DFT results

| Crystal | Symmetry | System | Functional | Remark | Result |
|---|---|---|---|---|---|
| Li6S2Se | I4/mmm | (101) surface, 15.8 Å film | HSE06 | - | conduction band minimum below the vacuum level 1.38 eV |
| Ag8Zn2Ga | C2/m | (001) surface, 12.2 Å film | HSEsol | - | work function φ 4.14 eV |
| SrY2Sn9 | P4/mmm, No. 123 | - | BEEF-vdW | - | near-Fermi-level density of states (DOS, window half-width ≈ 0.4 eV) 0.489 states/eV per atom |
| Y6Ge2BiTe3 | C2/m, No. 12 | - | r²SCAN | - | near-Fermi-level density of states (DOS, window half-width ≈ 0.4 eV) 0.231 states/eV per atom |
| MgBe5NiO8 | Immm, No. 71 | - | HSE06 | doubtful: the cell and its end members may not have kept one structure | ΔH_mix relative to Mg6NiO8 (Fm-3m) and Be6NiO8 (Fm-3m) 55.19 meV per atom |
| hexagonal GaTe | P63/mmc, No. 194 | Cl_Ga, 1/16 substitution | SG4 | doubtful: it includes the strain energy of another functional's geometry | substitution energy E_sub 0.86 eV |
| Pd4NiCuSn2 | Pmmm | neutral Sn vacancy, 32-atom cell, from the pure elements | vdW-DF2 | doubtful: it includes the strain energy of another functional's geometry | ΔE_f -0.17 eV |
| Mn2CoB2 | Cmmm, No. 65 | Ni_Mn, x_Ni = 8.33% | PBEsol+DMFT | - | largest long-lived d-shell local moment in the paramagnetic state 1.351 μB; largest instantaneous d-shell moment m_inst 2.295 μB |
| BiIn2SbTe6 | Pm | - | HSE06+D3 | - | volume 32.3 Å3/atom |
| Sc3Zn2Ga | P4/mmm, No. 123 | Sc_Zn[0], supercell size: 24 atoms | BEEF-vdW | - | near-Fermi-level density of states (DOS, window half-width ≈ 0.4 eV) 0.984 states/eV per atom |
| Pt3Ni7 | Pmm2, No. 25 | - | HISS | - | calculated band-gap energy 0.00 eV |
| TiTaNi2AlSi3 | Pmm2 | - | LDA | - | E_f -0.45 eV per atom |
| Ca2ScMoO6 | C2/m, No. 12 | - | MACE-MPA-0 (machine-learned potential) | - | Voigt–Reuss–Hill shear modulus 70.29 GPa; VRH Young's modulus 182.1 GPa; ν_H 0.295 |
| TaMo2S6 | Cm, No. 8 | - | vdW-DF2 | - | near-Fermi-level density of states (DOS, window half-width ≈ 0.4 eV) 0.321 states/eV per atom |
| SrSnGeO5 | C2/c, No. 15 | O_i[0], 32-site supercell, all Δμ = 0 relative to the elemental phases | MACE-MPA-0 (machine-learned potential) | - | ΔE_f 1.78 eV |
| Ta5Ru6Pt | Immm, No. 71 | - | GGA-PBEsol | - | E_f -0.36 eV per atom |